{"compound": "LaBiCu2O2Se2", "space_group": "P4mm", "method": "r²SCAN", "bandgap pressure coefficient αP [meV/GPa]": 65.1, "computed V(dE_g/dV) [eV]": -5.20, "computed logarithmic volume derivative of the minimum direct bandgap [eV]": -5.40, "K [GPa]": 79.9}
{"compound": "Tb4HfAl15", "space_group": "R-3m", "method": "r²SCAN", "bulk resistivity times mean free path along the axis where the product is largest [×10⁻¹⁶ Ω m²]": 30.5}